* an O dangling bond (backed by one Si) near the interface of SiO2 on 3C-SiC(001), 3.6 Å into the amorphous SiO2 from interface 1, Fermi level at the VBM of 3C-SiC, against H2 molecules: HSE (remark: one site in one model; not checked against measurements) defect formation energy at charge 0, measured from the H-passivated configuration of the site 3.27 eV
* Ge3≡Ge• dangling bond near the GeO₂/Ge(110) interface, Fermi level at the VBM of Ge, H₂ molecules as reference, 0.9 Å into Ge from interface 1: r²SCAN (remark: one site in one model; not checked against measurements) defect formation energy at charge +1, measured from the H-passivated configuration of the site 1.19 eV, defect formation energy at charge 0, measured from the H-passivated configuration of the site 0.79 eV, defect formation energy at charge -1, measured from the H-passivated configuration of the site 0.70 eV
* an In dangling bond (backed by two As and two O) near the interface of Al2O3 on In-terminated InAs(001), 1.0 Å into the InAs from interface 1, the upper cation-terminated (001) face of InAs against Al2O3, Fermi level at the VBM of InAs, against H2 molecules: HSE (remark: one site in one model; not converged with the cell's size; not checked against measurements) defect formation energy at charge +1, measured from the H-passivated configuration of the site -1.90 eV